First-principles data

1. Mn3 Mo1 V2 (P4/mmm, #123): r2SCAN site-resolved magnetic moment (V) -1.94 μ_B, site-resolved magnetic moment (Mo) -0.92 μ_B
2. Cm(H$_2$PO$_2$)$_3$·H$_2$O (P-1, #2): r²SCAN+rVV10 μ$_{Cm}$ 6.47 μ_B
3. Co7 Ge6 Ti4 (Im-3m, #229): r2SCAN site-resolved magnetic moment (Ti) 0.04 μ_B
4. Ga1 Rh2 Y5 (I4/mcm, #140): r2SCAN site-resolved magnetic moment (Ga) 0.04 μ_B
5. CaTaWO6 (P42nm): r²SCAN+U site-resolved magnetic moment (Ta) 0.03 μ_B, site-resolved magnetic moment (W) 0.43 μ_B
6. Ca1 F8 Na2 Np1 (I-4m2, #119): r2SCAN site-resolved magnetic moment (Np) 2.64 μ_B
7. Ba1 Ni1 Pu1 S3 (Cmcm, #63): r2SCAN site-resolved magnetic moment (Ni) -0.70 μ_B, site-resolved magnetic moment (Pu) 4.45 μ_B
8. KMgCrBr6 (P-31c): r²SCAN+U+rVV10 site-resolved magnetic moment (Cr) 2.91 μ_B
9. Br6 In1 Pu1 Sn1 (P-31c, #163): r²SCAN+rVV10 site-resolved magnetic moment (Pu) 4.81 μ_B
10. Tl2CuNp3O12 (P-1): r²SCAN+U site-resolved magnetic moment (Cu) 0.69 μ_B
11. Ag1 Cl12 Cu5 (P-1, #2): r²SCAN+rVV10 site-resolved magnetic moment (Ag) 0.37 μ_B
12. Bi1 Mn2 Ni9 (P4/mmm, #123): r2SCAN site-resolved magnetic moment (Mn) 3.58 μ_B